DFT results

| Formula | System | Method | Remark | E<sub>B</sub>(In 3d) − ⟨E<sub>B</sub>(In 3d, defect-free film)⟩ [eV] |
|---|---|---|---|---|
| amorphous InGaZnO<sub>4</sub> (a-InGaZnO<sub>4</sub>) | In atom (neighbours O at 2.12, 2.17, 2.19, 2.31 and 2.63 Å; H at 1.78 Å; nearest metal Zn at 3.08 Å; 1.78 Å from the defect) at an O vacancy holding one H (charge +1; as H on metal; the missing O was bonded to 1 In, 1 Ga and 1 Zn; nearest metals In at 1.9 Å, Ga at 2.3 Å, Zn at 2.4 Å, In at 2.8 Å and In at 3.4 Å) | LAK ΔSCF on r2SCAN geometries | not checked against measurements; a learned potential made the glass; without the cell's charged background, about 0.2 eV higher per unit of positive charge | -0.05 |